## BaCd(CO3)2 in No. 167
r2SCAN results
net moment: 0.00 μB/atom

## SrZnSi2N4 in P-62c
r2SCAN results
net moment: 0.00 μB/atom

## monoclinic Lu2O3
r2SCAN results
net moment: 0.00 μB/atom

## Mn5Pd14 in No. 12
PBE results
net moment: 0.00 μB/atom

## CuBr in No. 152
rev-vdW-DF2 results
net moment: 0.00 μB/atom

## BaPd(BO3)2 in No. 148
r2SCAN results
net moment: 0.00 μB/atom

## TlLuS2 in No. 164
r2SCAN results
net moment: 0.00 μB/atom

## PbThF6 in No. 88
r²SCAN+rVV10 results
net moment: 0.00 μB/atom

## NaPd2Zn3 in No. 191
r2SCAN results
net moment: 0.00 μB/atom

## K4Ra2SnAs4 in No. 185
r²SCAN+rVV10 results
net moment: 0.00 μB/atom

## Cs2NiPdF6 in No. 123
r²SCAN+U results
net moment: 0.00 μB/atom

## KMgBe3N3 in No. 162
r²SCAN+rVV10 results
net moment: 0.00 μB/atom